First-principles data

Calculations on Hf3Se4Te2 [C2/m, #12] with HSE06+D3(BJ) yield an average volume per atom of 26 Å³/atom.

With r²SCAN, we obtain for CaZn2SiGe [Cmcm] a calculated band-gap energy of 0.0 eV.

Calculations on GaAl2P3 [P3m1, #156] ((0001) in-plane biaxial strain of -1.2%) with PBEsol yield an E(ε) − E(0) of 3.655 meV atom⁻¹ and an avg. in-plane stress (+ = tension) of -2.366 GPa.

Calculations on Sc2InAlN4 [P2/m, #10] with SG4 yield a wavenumber of the lowest-lying optical phonon at the Brillouin zone centre (negative if imaginary) of 149.9 cm⁻¹.

Calculations on CuAu-ordered copper indium sulfide (+3% equibiaxial strain in (100), other strain components zero) with TPSSh yield a calculated band-gap energy of 0.6 eV. In experiments on unstrained CuInS2 (chalcopyrite, I-42d), the band gap is 1.5 eV.

With BEEF-vdW, we obtain for NiPdZn2As2 [P-4m2, #115] (uniaxial strain ε = -1.5% along [100]) a N(E) within ~0.2 eV of EF of 0.368 states/eV per atom, an E(ε) − E(0) of 0.461 meV atom⁻¹ and a stress along the uniaxial loading direction (positive for tension) of -0.766 GPa.

With r2SCAN+rVV10, we obtain for zinc diphosphide [P-3m1, #164] (same cell size and shape as HgP2) an average nearest-neighbor distance of 2.589 Å and an average distance from the Zn site to its 12 nearest neighbors of 3.445 Å.

With r2SCAN+rVV10, we obtain for HfPbS3Te [P3m1] an average volume per atom of 26 Å³/atom.

With rVV10, we obtain for Hf2PtS6 [P-3m1, #164] (uniaxial strain ε = +1% along [11-20]) a calculated band-gap energy of 0.7 eV.

With PBEsol on HSE06 bands with spin–orbit coupling, we obtain for GeSi2 [P3m1, #156] (remark: doubtful) a 300 K electron mobility averaged over x, y and z of 1191 cm²/(V s), an ab-plane electron mobility μe at room temperature of 1211 cm²/(V s), an electron mobility μe in the c direction at room temperature of 1150 cm²/(V s), an electron mobility along the stress direction at room temperature of 1150 cm²/(V s), a mean electron mobility transverse to the applied stress at room temperature of 1211 cm²/(V s) and a directionally averaged hole mobility at room temperature of 1279 cm²/(V s).

Calculations on Ba2SrHf2O7 [I4/mmm, #139] with PET-MAD-S 1.6 (machine-learned potential) yield an average volume per atom of 15 Å³/atom.

Calculations on CaAg2Se2 [P-3m1, #164] with LDA yield an average volume per atom of 21 Å³/atom.

With MACE-MPA-0+D3(BJ) (machine-learned potential), we obtain for SrLiBi [P63/mmc] (remark: without LO-TO splitting) a highest phonon wavenumber at q = 0 (without LO–TO splitting) of 347 cm⁻¹.

Calculations on Mg2Ru2O8ClF [Cm, #8] with r²SCAN yield an average volume per atom of 16 Å³/atom.

With PBEsol, we obtain for Y2In2GaN5 [R-3m, #166] an incompressibility of 178 GPa.

With HSE06, we obtain for Ta2NbRu6Pt3 [C2/m, #12] (at 8 gigapascals) a N(E) within ~0.4 eV of EF of 0.459 states/eV per atom.